crystal	system	theory	remark	binding energy (positive if they attract) (Ge_Zr(0) + F_i(-1) → Ge_Zr–F_i(-1)) [eV]	binding energy (positive if they attract) (Ge_Zr(-2) + F_i(-1) → Ge_Zr–F_i(-3)) [eV]
monoclinic ZrO2	Ge–F defect pair (Ge_Zr–F_i)	r²SCAN	Ge_Zr–F_i can rearrange into a lower defect; F_i can rearrange into a lower defect	0.26	-0.04